Simulation summary

formula; space group; theory; G_VRH [GPa]; Young's modulus E in the Hill approximation [GPa]; elastic stiffness coefficient c11 [GPa]; elastic stiffness coefficient c12 [GPa]; elastic stiffness coefficient c13 [GPa]; elastic stiffness coefficient c33 [GPa]
trigonal Ga3PNSb; P3m1, trigonal; PET-OMAD-S (machine-learned potential); 25.03; 67.66; 102.3; 65.93; 49.98; 152.4